First-principles data

hydroxylated m-HfO$_{2}$(-111) (2.3 terminal OH and 2.3 μ-OH per nm²), band of the Hf-F stretch of F bonded to Hf and Mo (mixed with the skeletal bend at Mo bonded to five F and two O; Hf-O stretch of OH bonded to two Hf; the lower in wavenumber of 2 such; one mode per cell) at the reacting site before the step O-MoF5* + H2O → O-MoF4(OH)* + HF (earlier: MoF6 binds at O-H and loses F as HF), cell covering 1.3 square nanometres; rev-vdW-DF2 (remark: not checked against measurements; other bonds also changed, which the equation doesn't show; less sure, as it couples to atoms that were held); IR intensity per cell with the field normal to the surface 2.7 km/mol
α-quartz SiO2 [P3221], S on O's site next to interstitial O, charge -1, spin 1/2, about C1 symmetry, nucleus: Si with 4 O at 1.64 to 1.77 Å and 1 S at 2.09 Å, 2.09 Å from the atom with the most spin; r2SCAN on HSE06 geometries (remark: this charge is never the stable one; the isotropic part lacks core polarization); ²⁹Si isotropic hyperfine coupling constant 13.4 MHz; axial component b of the ²⁹Si hyperfine tensor (A∥ = a + 2b) -0.87 MHz
SrF$_{2}$(111) slab, reaction Sr(acnac)* + F* + Hacnac(g) → Sr(acnac)2* + HF(g) (acnac = 4-iminopent-2-en-2-olate) at a top Sr atom (originally bonded to 7 F), simulation cell with a 1.29 nm² cross-section parallel to the surface; RPBE//r2SCAN+rVV10 (remark: not checked against measurements); ΔE of ligand uptake 1.90 eV
adsorbed SiH$_{2}$I on the Si-terminated tetragonal-phase MoSi$_{2}$(112) slab with a preadsorbed N(CH$_{3}$)$_{2}$ coverage of 4.0 nm⁻², 1.24 nm² of surface per periodic cell; rev-vdW-DF2 (remark: this method missed its lab check on clean surfaces); formation energy referenced to gas-phase SiH$_{4}$, HI and H$_{2}$ -1.19 eV; coverage-induced change in adsorption energy from the clean surface (positive if weaker) 0.52 eV